With PW91, we obtain for CoCuAl<sub>2</sub> (P4/mmm, tetragonal) an electronic density of states near the Fermi level (within about 0.2 eV) of 0.376 states/eV per atom, a mean Fermi velocity ⟨v<sub>F</sub>⟩ of 5.668 10⁵ m/s, a spin polarization near the Fermi level of 1.97 % and a max. atomic spin moment m<sub>s</sub> of 0.503 μB.

With DFT-PBE, we obtain for Au<sub>2</sub>Ge (P6<sub>3</sub>/mmc, hexagonal) an electronic density of states near the Fermi level (within about 0.2 eV) of 0.285 states/eV per atom.